compound & space group & case & method & remark & result \\
\hline
W2ReO9 & Cmmm & - & PBEsol & - & ΔHf -2.0 eV per atom \\
calcium nitride fluoride & P-3m1 & - & PBE & - & ΔHf -2.0 eV per atom \\
Ni2SnBi & P-6m2 & - & MACE-MPA-0 (machine-learned potential) & - & lowest Γ-point phonon frequency excluding acoustic modes (imaginary reported as negative) 106.7 cm^-1 \\
tetragonal Ruddlesden-Popper Sr3Hf2O7 & - & - & PBEsol & - & electron band mass 0.49 m0 \\
Pt3Cd3Sn2 & Pm & +2% uniaxial strain along [001] & PET-OMAD-S (machine-learned potential) & - & strain-induced change in total energy 0.461 meV atom⁻¹; σ_uniaxial (tensile > 0) 0.380 GPa \\
ZrTiH2 & Pmmm & - & RPBE & - & electronic DOS in a window of about ±0.2 eV centered on the Fermi energy 0.597 states/eV per atom; Fermi velocity averaged over the Fermi surface 2.781 10⁵ m/s; shear modulus (VRH average) 29.79 GPa; Young's modulus E in the Hill approximation 82.16 GPa \\
InGaSb2 & C222 & - & SevenNet-0 (machine-learned potential) & without LO-TO splitting & maximum zone-center phonon frequency (no LO-TO splitting) 109 cm^-1 \\
brucite MgH2O2 & - & sheared by +2.25% between the [0001] and [1-100] axes & PBE+D3(BJ) & - & lowest Γ-point phonon frequency excluding acoustic modes (imaginary reported as negative) 282.4 cm^-1 \\